ωB97M-V/SMD//B3LYP-D4 gives the first transition state for Al–As bond cleavage in AlCl₂(H₂O)-AsH₂ (AlAs cluster model) by HBr in water (3 further explicit waters, etchant at 1 mol/L, its parts already together, direct path with no adduct; at this point: H transfer) a Wiberg bond order between the central Al and the leaving As of 0.75, an intrinsic atomic orbital partial charge on the central aluminum atom of 1.04 e and a net atomic charge of the leaving As from IAO population analysis of -0.01 e.